Relaxed structures from a DFT study of a vacancy of Se next to a vacancy of Zn in ZnSe (F-43m)

They can include metastable forms and reference structures, such as a clean host or a free molecule. Learned potentials proposed many of the starting structures, and made any amorphous part.

A periodic cell (127 Se and 127 Zn atoms), relaxed in DD-r2SCAN (15.6% exact exchange):
254
Lattice="-11.328 11.328 11.328 11.328 -11.328 11.328 11.328 11.328 -11.328" pbc="T T T"
Zn 11.708 8.171 -8.171
Zn 8.17 11.708 -8.171
Se 9.895 7.074 -7.074
Se 7.073 9.896 -7.074
Zn 5.655 5.656 -5.656
Zn 11.333 5.633 -5.633
Zn 8.512 8.512 -5.617
Zn 5.633 11.334 -5.633
Zn 11.316 11.317 -5.637
Se 15.576 4.251 -4.25
Se 7.081 7.082 -4.252
Se 12.747 7.085 -4.254
Se 7.085 12.747 -4.254
Se 4.25 15.577 -4.25
Se 4.246 4.247 -4.247
Se 9.902 4.241 -4.241
Se 4.241 9.903 -4.241
Se 9.915 9.916 -4.221
Zn 5.635 2.813 -2.813
Zn 11.328 2.825 -2.825
Zn 17.012 2.84 -2.84
Zn 2.813 5.635 -2.813
Zn 8.488 5.66 -2.819
Zn 14.166 5.664 -2.832
Zn 5.659 8.488 -2.819
Zn 11.34 8.486 -2.812
Zn 2.825 11.328 -2.825
Zn 8.485 11.34 -2.812
Zn 5.663 14.167 -2.832
Zn 2.839 17.012 -2.84
Se 4.222 1.412 -1.412
Se 9.908 1.416 -1.416
Se 15.583 1.42 -1.42
Se 1.411 4.222 -1.412
Se 7.071 4.245 -1.418
Se 12.743 4.251 -1.42
Se 4.244 7.072 -1.418
Se 9.91 7.078 -1.413
Se 1.415 9.909 -1.416
Se 7.077 9.911 -1.413
Se 4.251 12.743 -1.42
Se 1.419 15.583 -1.42
Se 21.32 1.311 -1.311
Se 1.311 21.32 -1.311
Zn 5.642 0.01 -0.01
Zn 11.321 0 0
Zn 16.964 -0.011 0.011
Zn 8.486 2.832 0.001
Zn 14.159 2.833 -0.006
Zn 0.01 5.643 -0.01
Zn 5.648 5.648 0.007
Zn 11.328 5.662 0.006
Zn 2.831 8.487 0.001
Zn 8.494 8.494 0.008
Zn -0.001 11.322 0
Zn 5.662 11.329 0.006
Zn 2.832 14.16 -0.006
Zn -0.012 16.965 0.011
Zn 2.751 2.752 0.067
Se 1.311 1.311 1.336
Se 4.244 -1.412 1.412
Se 9.91 -1.416 1.416
Se 15.549 -1.412 1.412
Se 7.075 1.418 1.414
Se 12.741 1.42 1.411
Se 18.396 1.461 1.366
Se -1.412 4.245 1.412
Se 4.233 4.233 1.407
Se 9.909 4.249 1.414
Se 15.563 4.265 1.405
Se 1.418 7.076 1.414
Se 7.075 7.076 1.412
Se 12.74 7.086 1.415
Se -1.417 9.911 1.416
Se 4.248 9.909 1.414
Se 9.911 9.912 1.417
Se 1.42 12.742 1.412
Se 7.085 12.741 1.415
Se -1.413 15.549 1.412
Se 4.265 15.564 1.405
Se 1.461 18.396 1.366
Zn 2.824 0.117 2.725
Zn 0.116 2.824 2.725
Zn 5.657 -2.815 2.816
Zn 11.319 -2.834 2.834
Zn 16.944 -2.816 2.816
Zn 8.487 0.004 2.824
Zn 14.14 0.013 2.842
Zn 5.655 2.842 2.825
Zn 11.323 2.836 2.83
Zn 16.97 2.867 2.817
Zn -2.816 5.657 2.816
Zn 2.842 5.656 2.825
Zn 8.495 5.669 2.831
Zn 14.155 5.676 2.835
Zn 0.003 8.488 2.824
Zn 5.668 8.495 2.832
Zn 11.331 8.504 2.84
Zn -2.834 11.32 2.834
Zn 2.836 11.324 2.83
Zn 8.503 11.332 2.84
Zn 0.012 14.14 2.842
Zn 5.676 14.155 2.835
Zn -2.816 16.945 2.816
Zn 2.867 16.971 2.817
Se 4.247 -4.244 4.244
Se 15.579 -4.246 4.246
Se 7.081 -1.417 4.245
Se 4.256 1.418 4.249
Se 9.913 1.413 4.242
Se 15.581 1.42 4.243
Se -4.244 4.248 4.244
Se 12.745 4.247 4.243
Se 1.417 4.256 4.249
Se 7.081 4.251 4.246
Se -1.418 7.082 4.245
Se 4.251 7.082 4.246
Se 9.91 7.083 4.246
Se 1.412 9.913 4.243
Se 7.083 9.911 4.246
Se 4.247 12.745 4.243
Se -4.247 15.58 4.246
Se 1.419 15.582 4.243
Se 9.916 -4.252 4.253
Se 1.461 -1.366 4.26
Se 12.741 -1.417 4.25
Se -1.367 1.461 4.26
Se -4.253 9.917 4.253
Se -1.418 12.741 4.25
Zn 2.839 2.84 5.644
Zn 5.668 -5.661 5.662
Zn 11.32 -5.68 5.68
Zn 2.867 -2.817 5.686
Zn 8.496 -2.832 5.659
Zn 14.147 -2.84 5.669
Zn 5.67 0.007 5.653
Zn 11.322 0.001 5.666
Zn 8.492 2.827 5.652
Zn 14.159 2.839 5.664
Zn -2.818 2.867 5.686
Zn -5.662 5.668 5.662
Zn 0.006 5.671 5.653
Zn 5.666 5.667 5.66
Zn 11.334 5.675 5.657
Zn -2.833 8.497 5.659
Zn 2.827 8.493 5.652
Zn 8.512 8.513 5.671
Zn -5.68 11.321 5.68
Zn 0 11.323 5.666
Zn 5.675 11.335 5.657
Zn -2.84 14.148 5.669
Zn 2.839 14.16 5.664
Se 9.921 -7.095 7.095
Se 12.746 -4.256 7.083
Se 7.081 -4.246 7.077
Se 4.265 -1.405 7.092
Se 9.913 -1.419 7.079
Se 1.419 1.42 7.073
Se 7.084 1.418 7.081
Se 12.747 1.415 7.077
Se 9.923 4.236 7.063
Se -1.405 4.265 7.092
Se 4.25 4.251 7.079
Se -4.247 7.082 7.077
Se 1.417 7.085 7.081
Se 7.084 7.084 7.081
Se 12.745 7.08 7.072
Se -7.095 9.921 7.095
Se -1.419 9.914 7.079
Se 4.235 9.923 7.063
Se 9.916 9.916 7.083
Se -4.257 12.746 7.084
Se 1.415 12.748 7.077
Se 7.079 12.745 7.072
Zn 8.502 -5.672 8.486
Zn 5.676 -2.835 8.501
Zn 11.327 -2.841 8.496
Zn 2.832 0.007 8.496
Zn 8.498 -0.004 8.492
Zn 0.006 2.833 8.496
Zn 5.663 2.832 8.489
Zn 11.334 2.832 8.495
Zn 8.51 5.643 8.461
Zn -2.836 5.676 8.501
Zn 2.832 5.664 8.489
Zn -5.673 8.503 8.486
Zn -0.005 8.498 8.492
Zn 5.642 8.511 8.461
Zn 11.444 8.604 8.504
Zn -2.842 11.327 8.496
Zn 2.831 11.335 8.495
Zn 8.603 11.445 8.504
Zn 11.261 -8.576 8.576
Zn -8.576 11.261 8.576
Se 7.079 -7.072 9.911
Se 9.914 -4.252 9.91
Se 4.247 -4.243 9.911
Se 1.42 -1.411 9.914
Se 7.085 -1.415 9.915
Se -1.412 1.42 9.914
Se 4.251 1.42 9.913
Se 9.916 1.414 9.908
Se -4.244 4.247 9.911
Se 1.419 4.251 9.913
Se 7.085 4.254 9.909
Se -7.072 7.08 9.911
Se -1.415 7.086 9.915
Se 4.253 7.085 9.909
Se 9.961 7.069 9.867
Se -4.253 9.914 9.91
Se 1.413 9.917 9.908
Se 7.068 9.962 9.867
Zn 8.17 8.171 10.948
Zn 8.603 -8.503 11.211
Zn -8.504 8.604 11.211
Zn 5.675 -5.657 11.321
Zn 2.836 -2.83 11.332
Zn 8.503 -2.84 11.324
Zn -0.001 0 11.335
Zn 5.662 -0.005 11.327
Zn -2.83 2.836 11.332
Zn 2.825 2.825 11.328
Zn 8.485 2.812 11.316
Zn 5.633 5.633 11.322
Zn -5.658 5.675 11.321
Zn -0.006 5.662 11.327
Zn -2.841 8.504 11.324
Zn 2.812 8.486 11.316
Se 7.083 -4.246 12.745
Se 4.248 -1.414 12.747
Se 1.415 1.416 12.748
Se 7.077 1.413 12.746
Se -1.415 4.249 12.747
Se -4.246 7.083 12.745
Se 1.413 7.078 12.746
Se 4.241 4.241 12.753
Se 7.073 7.074 12.76
Zn 5.668 -2.831 14.161
Zn 2.831 -0.001 14.169
Zn -0.001 2.832 14.169
Zn 5.659 2.82 14.168
Zn -2.832 5.669 14.161
Zn 2.819 5.66 14.168
Se 4.251 -4.246 15.574
Se 1.418 -1.414 15.58
Se -1.414 1.418 15.58
Se 4.244 1.418 15.584
Se 1.418 4.245 15.584
Se -4.247 4.251 15.574
Zn 2.842 -2.825 17.001
Zn 0.01 0.01 17.013
Zn -2.826 2.842 17.001
Zn 2.813 2.813 17.021
Se 1.411 1.412 18.434

A periodic cell (127 Se and 127 Zn atoms, charge -2), relaxed in DD-r2SCAN (15.6% exact exchange):
254
Lattice="-11.328 11.328 11.328 11.328 -11.328 11.328 11.328 11.328 -11.328" pbc="T T T"
Zn 10.849 8.797 -8.797
Zn 8.795 10.851 -8.796
Se 12.609 9.892 -7.229
Se 9.892 12.61 -7.228
Se 9.898 7.124 -7.124
Se 15.547 7.101 -7.101
Se 7.123 9.898 -7.124
Se 7.1 15.547 -7.101
Zn 14.055 8.536 -5.775
Zn 8.535 14.055 -5.774
Zn 5.653 5.654 -5.654
Zn 11.31 5.708 -5.708
Zn 16.963 5.682 -5.682
Zn 8.477 8.477 -5.674
Zn 5.708 11.31 -5.708
Zn 11.323 11.324 -5.737
Zn 5.681 16.964 -5.682
Se 9.918 4.264 -4.264
Se 15.572 4.251 -4.251
Se 12.733 7.096 -4.269
Se 4.264 9.919 -4.264
Se 9.91 9.911 -4.266
Se 7.095 12.734 -4.269
Se 4.251 15.573 -4.251
Se 4.241 4.242 -4.242
Se 7.071 7.072 -4.237
Zn 14.151 5.677 -2.851
Zn 5.676 14.152 -2.851
Zn 5.64 2.813 -2.813
Zn 11.329 2.841 -2.841
Zn 17.007 2.832 -2.832
Zn 2.813 5.64 -2.813
Zn 8.494 5.658 -2.829
Zn 5.658 8.495 -2.829
Zn 11.317 8.506 -2.846
Zn 2.841 11.33 -2.841
Zn 8.505 11.318 -2.846
Zn 2.832 17.008 -2.832
Se 4.23 1.414 -1.414
Se 9.911 1.422 -1.421
Se 15.602 1.403 -1.403
Se 1.414 4.231 -1.414
Se 7.077 4.245 -1.415
Se 12.754 4.247 -1.417
Se 18.415 4.232 -1.402
Se 4.244 7.078 -1.415
Se 9.916 7.08 -1.414
Se 15.573 7.076 -1.419
Se 1.421 9.912 -1.421
Se 7.08 9.916 -1.414
Se 4.246 12.755 -1.417
Se 1.403 15.603 -1.403
Se 7.075 15.573 -1.419
Se 4.231 18.416 -1.402
Zn 19.894 2.741 -0.065
Zn 2.74 19.895 -0.064
Zn 5.624 -0.002 0.003
Zn 11.327 0.003 -0.003
Zn 17.065 -0.004 0.004
Zn 8.486 2.828 0.006
Zn 14.183 2.825 -0.001
Zn -0.003 5.625 0.002
Zn 17 5.646 -0.006
Zn 5.652 5.653 0.008
Zn 11.334 5.661 0.001
Zn 2.827 8.486 0.005
Zn 8.497 8.497 0.003
Zn 14.158 8.492 -0.002
Zn 0.002 11.328 -0.003
Zn 5.66 11.334 0.001
Zn 2.824 14.183 -0.001
Zn 8.491 14.159 -0.002
Zn 5.645 17.001 -0.006
Zn -0.005 17.065 0.004
Zn 2.76 2.76 0.067
Se 1.325 1.326 1.319
Se 4.221 -1.412 1.412
Se 9.906 -1.414 1.414
Se 15.593 -1.417 1.417
Se 18.556 1.282 1.435
Se 7.072 1.416 1.419
Se 12.746 1.416 1.416
Se -1.412 4.222 1.412
Se 4.241 4.241 1.414
Se 9.911 4.247 1.418
Se 15.625 4.199 1.428
Se 1.415 7.072 1.419
Se 7.079 7.079 1.417
Se 12.759 7.064 1.423
Se -1.414 9.907 1.414
Se 4.247 9.912 1.418
Se 9.914 9.914 1.421
Se 1.416 12.746 1.416
Se 7.063 12.76 1.423
Se -1.418 15.594 1.417
Se 4.199 15.625 1.428
Se 1.282 18.557 1.436
Zn 5.636 -2.806 2.807
Zn 11.324 -2.831 2.831
Zn 8.487 0.01 2.838
Zn 14.174 -0.01 2.823
Zn 2.74 0.065 2.761
Zn 0.064 2.741 2.761
Zn 17.102 2.727 2.793
Zn 5.644 2.831 2.841
Zn 11.329 2.831 2.836
Zn -2.807 5.636 2.807
Zn 2.831 5.645 2.841
Zn 14.193 5.63 2.828
Zn 8.495 5.666 2.841
Zn 0.009 8.488 2.838
Zn 5.666 8.495 2.841
Zn 11.337 8.49 2.841
Zn -2.831 11.325 2.831
Zn 2.831 11.33 2.836
Zn 8.49 11.337 2.841
Zn -0.011 14.174 2.822
Zn 5.63 14.193 2.828
Zn 2.727 17.103 2.793
Zn 17.002 -2.851 2.851
Zn -2.851 17.002 2.851
Se 9.911 -4.249 4.249
Se 7.074 -1.416 4.247
Se 12.742 -1.412 4.248
Se 4.231 1.402 4.24
Se 15.596 1.406 4.232
Se 1.402 4.232 4.24
Se -1.416 7.075 4.247
Se -4.249 9.911 4.249
Se -1.412 12.742 4.248
Se 1.405 15.597 4.232
Se 15.564 -4.256 4.257
Se 9.905 1.432 4.264
Se 12.746 4.245 4.252
Se 7.078 4.254 4.26
Se 4.253 7.078 4.26
Se 9.912 7.081 4.253
Se 15.581 7.068 4.25
Se 1.431 9.905 4.264
Se 7.08 9.912 4.253
Se 12.743 9.909 4.256
Se 4.245 12.747 4.252
Se 9.909 12.744 4.256
Se -4.257 15.565 4.257
Se 7.068 15.582 4.25
Zn 2.832 2.832 5.649
Zn 11.319 -5.675 5.675
Zn 8.487 -2.833 5.662
Zn 14.156 -2.833 5.67
Zn 5.645 0.006 5.655
Zn 11.326 0.006 5.667
Zn 14.179 2.824 5.651
Zn 8.5 2.865 5.698
Zn 0.006 5.646 5.655
Zn 5.681 5.682 5.692
Zn 11.334 5.673 5.682
Zn -2.833 8.487 5.662
Zn 2.865 8.5 5.698
Zn 8.521 8.522 5.692
Zn 14.159 8.488 5.684
Zn -5.676 11.32 5.675
Zn 0.006 11.327 5.667
Zn 5.672 11.334 5.682
Zn 11.325 11.326 5.703
Zn -2.834 14.157 5.67
Zn 2.823 14.179 5.651
Zn 8.487 14.159 5.684
Se 4.199 -1.427 7.031
Se -1.428 4.199 7.031
Se 9.914 -7.087 7.087
Se 12.743 -4.25 7.083
Se 7.068 -4.25 7.075
Se 9.91 -1.416 7.081
Se 1.403 1.403 7.053
Se 7.075 1.419 7.083
Se 12.745 1.427 7.081
Se 4.251 4.251 7.083
Se 9.9 4.297 7.129
Se -4.25 7.068 7.075
Se 1.418 7.076 7.083
Se 7.1 7.101 7.109
Se 12.73 7.088 7.097
Se -7.087 9.914 7.087
Se -1.417 9.91 7.081
Se 4.297 9.901 7.129
Se 9.916 9.916 7.107
Se -4.251 12.743 7.083
Se 1.426 12.745 7.081
Se 7.087 12.73 7.097
Zn 8.487 -5.683 8.497
Zn 5.63 -2.828 8.463
Zn 11.322 -2.841 8.5
Zn 2.824 0.001 8.473
Zn 8.491 0.002 8.497
Zn 0.001 2.825 8.473
Zn 5.676 2.851 8.504
Zn 11.329 2.855 8.504
Zn -2.828 5.63 8.463
Zn 2.851 5.677 8.504
Zn -5.684 8.488 8.497
Zn 0.002 8.492 8.497
Zn -2.842 11.323 8.5
Zn 2.855 11.329 8.504
Zn 11.261 -8.567 8.568
Zn 8.535 5.774 8.601
Zn 5.774 8.535 8.601
Zn 11.392 8.567 8.587
Zn -8.568 11.261 8.568
Zn 8.566 11.393 8.587
Se 9.909 -4.256 9.912
Se 1.416 -1.416 9.91
Se 7.063 -1.423 9.896
Se -1.416 1.416 9.91
Se 4.246 1.417 9.902
Se 9.912 1.419 9.912
Se 1.417 4.247 9.902
Se 7.095 4.269 9.922
Se -1.423 7.064 9.896
Se 4.269 7.096 9.922
Se -4.256 9.909 9.912
Se 1.418 9.912 9.912
Se 10.008 -10.002 10.002
Se 9.892 7.229 10.046
Se 7.228 9.893 10.046
Se -10.003 10.009 10.003
Zn 8.49 -2.84 11.319
Zn 0.002 0.003 11.329
Zn 5.66 -0.001 11.322
Zn 2.841 2.841 11.326
Zn 8.505 2.847 11.338
Zn -0.002 5.661 11.322
Zn 5.708 5.708 11.346
Zn -2.841 8.49 11.319
Zn 2.846 8.506 11.338
Zn 8.796 8.796 11.805
Se 7.08 -4.253 12.744
Se 4.247 -1.418 12.744
Se 1.421 1.422 12.744
Se 7.079 1.414 12.74
Se -1.418 4.248 12.744
Se 4.264 4.264 12.737
Se -4.254 7.081 12.744
Se 1.414 7.08 12.74
Se 7.123 7.124 12.758
Zn 5.666 -2.841 14.161
Zn 2.827 -0.005 14.17
Zn -0.006 2.828 14.17
Zn 5.657 2.829 14.161
Zn -2.841 5.666 14.161
Zn 2.828 5.658 14.161
Se 4.244 1.415 15.578
Se 1.415 4.245 15.578
Zn 2.813 2.813 17.016
Se 1.414 1.414 18.426

A periodic cell (127 Se and 127 Zn atoms), relaxed in r2SCAN:
254
Lattice="-11.3332 11.3332 11.3332 11.3332 -11.3332 11.3332 11.3332 11.3332 -11.3332" pbc="T T T"
Zn 11.714 8.173 -8.172
Zn 8.172 11.714 -8.172
Se 9.899 7.076 -7.076
Se 7.076 9.899 -7.076
Zn 5.657 5.658 -5.658
Zn 11.339 5.637 -5.636
Zn 8.516 8.516 -5.618
Zn 5.636 11.34 -5.637
Zn 11.321 11.321 -5.64
Se 15.584 4.252 -4.252
Se 7.084 7.084 -4.253
Se 12.753 7.089 -4.255
Se 7.088 12.754 -4.255
Se 4.252 15.584 -4.252
Se 4.248 4.248 -4.248
Se 9.907 4.243 -4.243
Se 4.242 9.908 -4.243
Se 9.92 9.92 -4.222
Zn 5.637 2.814 -2.814
Zn 11.334 2.827 -2.827
Zn 17.019 2.841 -2.841
Zn 2.813 5.638 -2.814
Zn 8.492 5.662 -2.821
Zn 14.173 5.666 -2.833
Zn 5.661 8.492 -2.821
Zn 11.345 8.489 -2.813
Zn 2.826 11.334 -2.827
Zn 8.489 11.346 -2.813
Zn 5.666 14.174 -2.833
Zn 2.84 17.02 -2.841
Se 4.222 1.412 -1.412
Se 9.913 1.417 -1.416
Se 15.59 1.42 -1.42
Se 1.412 4.223 -1.412
Se 7.074 4.246 -1.419
Se 12.749 4.253 -1.42
Se 4.246 7.075 -1.419
Se 9.914 7.081 -1.413
Se 1.416 9.913 -1.416
Se 7.08 9.915 -1.413
Se 4.252 12.75 -1.42
Se 1.42 15.591 -1.42
Se 21.335 1.307 -1.307
Se 1.306 21.336 -1.307
Zn 5.644 0.011 -0.01
Zn 11.326 0 0
Zn 16.972 -0.012 0.012
Zn 8.491 2.833 0.001
Zn 14.166 2.834 -0.006
Zn 0.01 5.645 -0.01
Zn 5.65 5.651 0.007
Zn 11.334 5.665 0.006
Zn 2.833 8.491 0.001
Zn 8.498 8.498 0.009
Zn -0.001 11.327 0
Zn 5.664 11.334 0.006
Zn 2.833 14.167 -0.006
Zn -0.012 16.973 0.012
Zn 2.752 2.753 0.069
Se 1.306 1.307 1.331
Se 4.245 -1.412 1.412
Se 9.915 -1.416 1.417
Se 15.555 -1.413 1.413
Se 7.078 1.419 1.414
Se 12.747 1.421 1.412
Se 18.406 1.462 1.365
Se -1.412 4.246 1.412
Se 4.234 4.235 1.407
Se 9.913 4.251 1.415
Se 15.572 4.266 1.406
Se 1.419 7.079 1.414
Se 7.078 7.079 1.413
Se 12.747 7.089 1.416
Se -1.417 9.915 1.417
Se 4.25 9.914 1.415
Se 9.916 9.917 1.418
Se 1.421 12.747 1.412
Se 7.088 12.747 1.416
Se -1.413 15.555 1.413
Se 4.266 15.572 1.406
Se 1.462 18.407 1.365
Zn 2.825 0.12 2.724
Zn 0.119 2.826 2.724
Zn 5.659 -2.816 2.817
Zn 11.324 -2.835 2.835
Zn 16.951 -2.817 2.817
Zn 8.491 0.005 2.826
Zn 14.146 0.013 2.844
Zn 5.658 2.844 2.827
Zn 11.328 2.838 2.832
Zn 16.98 2.866 2.819
Zn -2.817 5.66 2.817
Zn 2.843 5.659 2.827
Zn 8.499 5.672 2.833
Zn 14.162 5.678 2.837
Zn 0.004 8.492 2.826
Zn 5.671 8.5 2.833
Zn 11.337 8.508 2.841
Zn -2.835 11.325 2.835
Zn 2.837 11.329 2.832
Zn 8.507 11.338 2.841
Zn 0.012 14.147 2.844
Zn 5.678 14.163 2.837
Zn -2.818 16.952 2.817
Zn 2.866 16.981 2.819
Se 4.249 -4.245 4.245
Se 15.586 -4.249 4.249
Se 7.084 -1.417 4.247
Se 4.257 1.418 4.25
Se 9.917 1.414 4.245
Se 15.588 1.42 4.245
Se 12.751 4.25 4.246
Se -4.246 4.25 4.245
Se 1.418 4.258 4.25
Se 7.085 4.254 4.248
Se -1.418 7.085 4.247
Se 4.253 7.085 4.248
Se 9.915 7.087 4.248
Se 1.414 9.917 4.245
Se 7.086 9.916 4.248
Se 4.249 12.751 4.246
Se -4.249 15.586 4.249
Se 1.42 15.588 4.245
Se 9.92 -4.254 4.255
Se 1.462 -1.364 4.26
Se 12.746 -1.418 4.252
Se -1.365 1.463 4.26
Se -4.255 9.921 4.255
Se -1.419 12.747 4.253
Zn 2.841 2.841 5.647
Zn 5.67 -5.664 5.664
Zn 11.325 -5.682 5.682
Zn 2.866 -2.819 5.686
Zn 8.5 -2.833 5.662
Zn 14.153 -2.841 5.671
Zn 5.673 0.007 5.655
Zn 11.327 0.001 5.668
Zn 8.496 2.829 5.655
Zn 14.166 2.84 5.667
Zn -2.819 2.866 5.686
Zn -5.664 5.671 5.664
Zn 0.006 5.673 5.655
Zn 5.669 5.669 5.663
Zn 11.339 5.678 5.66
Zn -2.834 8.5 5.662
Zn 2.829 8.497 5.655
Zn 8.516 8.517 5.674
Zn -5.683 11.326 5.682
Zn 0.001 11.328 5.668
Zn 5.677 11.34 5.66
Zn -2.841 14.154 5.671
Zn 2.84 14.166 5.667
Se 9.926 -7.099 7.099
Se 12.751 -4.258 7.087
Se 7.085 -4.248 7.08
Se 4.266 -1.406 7.094
Se 9.918 -1.419 7.082
Se 1.42 1.42 7.076
Se 7.087 1.418 7.084
Se 12.753 1.417 7.08
Se 9.927 4.239 7.067
Se -1.406 4.266 7.094
Se 4.252 4.252 7.082
Se -4.249 7.085 7.08
Se 1.418 7.088 7.084
Se 7.087 7.088 7.083
Se 12.751 7.084 7.076
Se -7.099 9.926 7.099
Se -1.42 9.918 7.082
Se 4.238 9.927 7.067
Se 9.921 9.921 7.087
Se -4.259 12.752 7.087
Se 1.416 12.753 7.08
Se 7.083 12.752 7.076
Zn 8.506 -5.675 8.489
Zn 5.678 -2.836 8.504
Zn 11.332 -2.842 8.5
Zn 2.833 0.006 8.5
Zn 8.501 -0.004 8.496
Zn 0.006 2.834 8.5
Zn 5.666 2.833 8.493
Zn 11.339 2.834 8.499
Zn 8.514 5.647 8.467
Zn -2.837 5.678 8.504
Zn 2.833 5.666 8.493
Zn -5.675 8.507 8.49
Zn -0.005 8.502 8.496
Zn 5.647 8.514 8.467
Zn 11.452 8.609 8.508
Zn -2.842 11.332 8.5
Zn 2.833 11.339 8.499
Zn 8.609 11.453 8.508
Zn 11.264 -8.58 8.58
Zn -8.581 11.265 8.58
Se 7.083 -7.075 9.915
Se 9.919 -4.255 9.914
Se 4.249 -4.245 9.915
Se 1.421 -1.412 9.919
Se 7.088 -1.416 9.919
Se -1.413 1.421 9.919
Se 4.252 1.42 9.917
Se 9.921 1.414 9.912
Se -4.246 4.25 9.915
Se 1.42 4.253 9.917
Se 7.088 4.255 9.913
Se -7.076 7.084 9.915
Se -1.416 7.089 9.919
Se 4.255 7.089 9.913
Se 9.968 7.074 9.871
Se -4.255 9.919 9.914
Se 1.414 9.921 9.912
Se 7.073 9.969 9.871
Zn 8.172 8.173 10.952
Zn 8.609 -8.507 11.214
Zn -8.508 8.609 11.214
Zn 5.677 -5.66 11.326
Zn 2.837 -2.831 11.337
Zn 8.507 -2.841 11.329
Zn -0.001 0 11.34
Zn 5.664 -0.006 11.332
Zn -2.832 2.838 11.337
Zn 2.826 2.827 11.332
Zn 8.489 2.813 11.321
Zn 5.636 5.637 11.327
Zn -5.661 5.678 11.326
Zn -0.006 5.665 11.332
Zn -2.842 8.508 11.329
Zn 2.813 8.489 11.321
Se 7.086 -4.248 12.751
Se 4.25 -1.415 12.753
Se 1.416 1.417 12.753
Se 7.08 1.414 12.751
Se 4.243 4.243 12.758
Se -1.415 4.251 12.753
Se -4.249 7.087 12.751
Se 1.413 7.081 12.751
Se 7.076 7.076 12.767
Zn 5.671 -2.833 14.167
Zn 2.833 -0.001 14.175
Zn -0.001 2.833 14.175
Zn 5.661 2.821 14.174
Zn -2.833 5.672 14.167
Zn 2.82 5.662 14.174
Se 4.253 -4.248 15.581
Se 1.418 -1.414 15.588
Se -1.414 1.419 15.588
Se 4.246 1.419 15.592
Se 1.418 4.246 15.592
Se -4.248 4.254 15.581
Zn 2.843 -2.826 17.008
Zn 0.01 0.011 17.021
Zn -2.827 2.844 17.008
Zn 2.813 2.814 17.029
Se 1.412 1.412 18.444
